At the r2SCAN+D3(BJ) level, a neutral vacant Sb site (site 3 of 5) in triclinic BiSb₅S₄Te₅ in P1 (30-atom supercell, elemental reference states) shows a formation enthalpy of 1.94 eV.
According to MACE-MPA-0 (machine-learned potential), tetragonal NiZnAl₄ in I422 has a shear modulus (VRH average) of 41.68 GPa, a Young's modulus (Voigt–Reuss–Hill average) of 110.8 GPa, a C11 of 164.1 GPa, a C12 of 91.05 GPa, a C13 of 66.25 GPa and a C33 of 194.2 GPa.
At the DFT (PBE) level, tetragonal GeO₂(001) surface (5.8 Å slab) shows a VBM depth below vacuum of 8.16 eV.
At the DFT (PBEsol) level, MgHg3ZnTe5 in Imm2 shows a calculated E_LUMO − E_HOMO of 0.068 eV.
At the DFT (PBEsol) level, neutral antisite Si on the Hf sublattice (site 3 of 3) in tetragonal ordered HfSn₀.₂₅Ge₀.₂₅Si₀.₅O₄ in P-4m2 (supercell of 24 atoms) shows an average nearest-neighbor outward relaxation at the defect site of -0.032 Å and a greatest distance moved by any host atom of 0.262 Å.
At the PW91 level, a slab cut parallel to the (010) plane of TaW (t_film ≈ 9 Å, surface ∥ parent {110}_cubic, outermost Ta → Ti) shows a density of states within about 0.2 eV of the Fermi energy of 1.268 states/eV per atom.
At the DFT (PBE) level, cubic Fe(111) surface in Fm-3m (5.9 Å slab) (remark: doubtful) shows a work function φ of 4.26 eV. In experiments on Fe (bcc, Im-3m), the work function is 4.81 eV (single crystal, (111) face, photoemission).
At the RPBE+D3 level, monoclinic In₂Al₂N₃P(010) surface in Cm (5.3 Å slab) shows a calculated minimum direct band gap of 0.894 eV.
At the DFT (PBEsol) level, orthorhombic W₂C shows a mean atomic volume of 12.3 Å^3/atom.
At the vdW-DF-cx level, trigonal TiO₂(10-11) surface in P3₂21 (7.8 Å slab) (remark: doubtful: it includes the strain energy of another functional's geometry) shows a surface energy σ of 0.32 J/m^2. When TiO2 (rutile, P42/mnm) is measured, the mean surface energy is 2.2 J/m² (anhydrous surface).
According to DFT (PBEsol), tetragonal SnS₂(110) surface in I-42d (9.7 Å slab) has a CBM depth below vacuum of 4.98 eV. Experiment gives SnS2 (P-3m1) an electron affinity of 4.2 eV.
According to DFT-LDA, a sheet of 2H-TaS2 in P63/mmc (4 layers) has a cleavage energy of 0.31 J/m^2.
According to DFT (PBEsol), rhombohedral CuCrSe₂(11-20) surface in R3m (3.7 Å slab) has a magnetic moment per atom of 0.75 Bohr magnetons per atom.
According to DFT (PBEsol), a neutral P-on-In antisite (next to 4 As) in In3GaPAs3 in Pmm2 (32-atom cell, from the pure elements) has a formation enthalpy of 1.92 eV.
According to DFT (PBEsol), ScGaN2 in P3m1 has a ΔH_f of -1.13 eV atom⁻¹.
At the PET-OMat-S (machine-learned potential) level, orthorhombic ordered NiGe₀.₅Si₀.₅(100) surface in Pmn2₁ (10.2 Å slab) shows a surface energy σ of 1.52 J/m^2.
At the r2SCAN+D3(BJ)-ATM level, a 2D sheet of beta-GaS (1-layer-thick film) (remark: doubtful) shows a hole effective mass (harmonic mean over directions) of 3.049 m₀.
At the DFT-LDA level, trigonal SnSi₂Ge₃(11-20) surface in P3m1 (H-terminated 4.0 Å slab) shows a distance between the slab's top and bottom atomic planes, not counting H of 2.151 Å and a closest contact distance among atoms other than hydrogen of 2.361 Å.
At the DFT (r2SCAN) level, HfTa2Nb2C5 in Cm shows a density of states within about 0.2 eV of the Fermi energy of 0.298 states/eV per atom.
According to MACE-MPA-0 (machine-learned potential), a neutral vacant As site (site 6 of 6) in trigonal GaAl₅As₆ in P3m1 (36-atom supercell, elemental reference states) has a formation enthalpy of 3.30 eV.
At the DFT (r2SCAN) level, tetragonal GeSi₅ in I-4m2 shows a calculated minimum direct band gap of 0.775 eV.
At the DFT (PBE) level, a N-for-O substitution (4-fold site) in hexagonal La₂O₃ (1 of 18 replaced) shows an energy of substitution of 5.73 eV.
According to BLYP, trigonal Ga₃PAsSb(11-20) surface in P3m1 (4.1 Å slab) has a VBM depth below vacuum of 4.74 eV.
At the DFT (PBEsol) level, monoclinic ordered In₀.₅Ga₀.₅P₀.₅As₀.₅ in Pm shows a smallest interatomic separation of 2.354 Å.